Simulation summary

compound & space group & system & theory & adsorption energy of whole NH3 in r2SCAN [eV] \\
\hline
orthorhombic Ca3Cu4Ge4 (100) & Immm, orthorhombic & - & r²SCAN & -0.88 \\
ThFe2Si2 & I4/mmm & (001) surface & r²SCAN & -0.84 \\
tetragonal ZrCuSiP (112) & P4/nmm, tetragonal & - & r²SCAN & -1.24 \\
tetragonal LaCuAsP (102) & P4/nmm, tetragonal & - & r²SCAN & -0.85 \\
tetragonal TiCuGe2 (112) & P4/nmm, tetragonal & - & r²SCAN & -1.22 \\
tetragonal HfCu2Si2 (103) & I4/mmm, tetragonal & - & r²SCAN & -1.21 \\